* thermal ALD of Ru on Ru(0001) from Ru(C6H6)(chd), then O2, then CH3OH, doses: 10 Pa for 2 s then 100 Pa for 10 s then 100 Pa for 10 s, with 5 s purges, chd: 1,3-cyclohexadiene: a mean-field microkinetic model on rev-vdW-DF2 (worse than guessing on published processes) (remark: this model missed its lab check; the model has no sink for the precursor's carbon, so any that stays limits growth; no growth of Ru, with solid RuO2 favoured; that may be false, as this functional puts deposition too far uphill) net Ru atom uptake per ALD cycle at 100 °C 0.00 atoms/nm²